Calculated properties

B2GP-PLYP-D3(BJ)//ωB97X-D3(BJ) gives the gas-phase dissociative ionization e⁻ + BMe2Br → BMeBr⁺ + CH3 + 2 e⁻ (remark: not checked against measurements) a thermochemical onset at 0 K of 10.96 eV.
CCSD(T)//ωB97X-D3(BJ) gives the gas-phase dissociative electron attachment e⁻ + C2F5I → CF3CFI⁻ + F (parent molecule: pentafluoroiodoethane) (remark: not checked against measurements) a thermochemical onset at 0 K of 2.58 eV.
r2SCAN-D4//ωB97X-D3(BJ) predicts that the gas-phase dissociative ionization e⁻ + PH2(OEt) → PH(OEt)⁺ + H + 2 e⁻ (remark: not checked against measurements) has a thermochemical onset at 0 K of 10.99 eV.
r2SCAN-D4//ωB97X-D3(BJ) gives the gas-phase EI fragmentation pathway AsCl$_{2}$Br + e⁻ → AsClBr + Cl⁺ + 2e⁻ (remark: not checked against measurements) a thermochemical onset at 0 K of 16.17 eV.
B2GP-PLYP-D3(BJ)//ωB97X-D3(BJ) predicts that the gas-phase ion-pair formation e⁻ + PCl2(NHMe) → PCl(NHMe)⁺ + Cl⁻ + e⁻ (remark: not checked against measurements) has a thermochemical onset at 0 K of 6.76 eV.
B2GP-PLYP-D3(BJ)//ωB97X-D3(BJ) predicts that the gas-phase EI fragmentation pathway ReOF$_{2}$ + e⁻ → ReF$_{2}$ + O⁺ + 2e⁻ (remark: not checked against measurements) has a thermochemical onset at 0 K of 20.67 eV.
r2SCAN-D4//ωB97X-D3(BJ) gives the gas-phase ion-pair formation e⁻ + CF3OCH3 → CF3⁻ + OCH3⁺ (rearranged) + e⁻ (parent molecule: methyl trifluoromethyl ether) (remark: not checked against measurements) a thermochemical onset at 0 K of 10.03 eV.
PBE0-D3(BJ)//ωB97X-D3(BJ) predicts that the gas-phase dissociative ionization e⁻ + InMe3 → InMe2 + CH3⁺ + 2 e⁻ (remark: not checked against measurements) has a thermochemical onset at 0 K of 12.59 eV.